First-principles data

* monoclinic HfO$_2$, Sn–N complex (Sn$_{Hf}$–N$_{i}$): hybrid DFT (HSE06) spin magnetic moment in the +3 charge state 0 μ_B, spin magnetic moment in the +2 charge state 1 μ_B, spin magnetic moment in the +1 charge state 0 μ_B, spin magnetic moment in the 0 charge state 1 μ_B, spin magnetic moment in the -1 charge state 0 μ_B, spin magnetic moment in the -3 charge state 0 μ_B
* Si, Au–N complex (Au$_{Si}$–N$_{Si}$): hybrid DFT (HSE06) spin magnetic moment in the +1 charge state 1 μ_B, spin magnetic moment in the -1 charge state 1 μ_B